Computed values

formula	case	theory	remark	transition level below conduction band (0/-1) [eV]	transition level below conduction band (-1/-2) [eV]	transition level above valence band (0/-1) [eV]	transition level above valence band (-1/-2) [eV]
O_i in amorphous InGaZnO4 generated with a cooling rate of 3 K/ps	at a site where it rests at charge 0 as a peroxide ion, with O bonded to Ga at 1.92 Å, In at 2.22 Å, and O bonded to Ga at 1.94 Å, In at 2.14 Å	r2SCAN meta-GGA	a learned potential made the glass; not checked against measurements, and a related check on crystals missed; a single hole may be bound too weakly; one site in one model	0.33	0.63	1.10	0.81